First-principles data

| Formula | System | Theory | Remark | Ground-state IAO charge of N [e] |
|---|---|---|---|---|
| GaN capped with SiO2 on its polar surfaces | N atom (bonded to 1 H at 1.01 Å and 3 Ga at 1.96 to 1.97 Å; bonded to the added H; 3.7 Å into the GaN from the interface at the Ga face (0001) of GaN) at interstitial H (charge +1; 4.7 Å into the GaN from the interface at the Ga face (0001) of GaN) in a stack | DFT-HSE06 | one small model of the interface | -0.80 |